| Compound | Symmetry | experiment | Functional | Result |
|---|---|---|---|---|
| orthorhombic CaPdAlSi | No. 63 | - | PBEsol | crystal density 4.41 g/cm³; Fermi-level density of states 0.48 per eV per atom |
| orthorhombic PbDyCuS₃ | No. 62 | PbDyCuS3 (orthorhombic): density = 6.84 g/cm³ (calculated from X-ray cell) | r²SCAN | crystal density 6.75 g/cm³; energy relative to competing phases -18 meV/atom |
| Pd2B | I41/amd | - | PBEsol | total magnetic moment per atom 0.00 μ_B/atom |
| cryolite (trisodium hexafluoroaluminate) | - | - | r2SCAN+rVV10 | total magnetic moment per atom 0.00 μ_B/atom |
| trigonal ordered Sn₀.₅Si₀.₅F₃ | No. 143 | - | a learned potential, harmonic, on a structure that the potential relaxed and DFT didn't | MLIP-predicted lowest ω_opt(Γ) (< 0 if imaginary) 49 1/cm; ML-potential frequency of the top Gamma-point phonon excluding the LO shift 737 1/cm; lowest phonon frequency at cell-doubling wavevectors from a machine-learning potential (negative if imaginary) 40 1/cm; frequency of the most unstable phonon mode with a machine-learned interatomic potential (negative, or 0 if all modes are stable) 0 1/cm; highest phonon wavenumber calculated with a machine-learning force field 846 1/cm; ⟨ωph⟩ (ML potential) 340 1/cm |
| rhombohedral MoSeS (molybdenum sulfide selenide) | No. 160 | - | r2SCAN+rVV10 | atomic volume 19.4 Å3/atom |
| hexagonal La₂CuSi₃ | No. 187 | - | r²SCAN | crystal density 5.49 g/cm³; energy relative to competing phases 97 meV/atom; cohesive energy of the solid 5.01 eV atom⁻¹; Fermi-level density of states 0.47 per eV per atom |
| tetragonal Ti₂NbSi | No. 82 | - | r²SCAN | rms Fermi velocity 1.32 10⁵ m/s |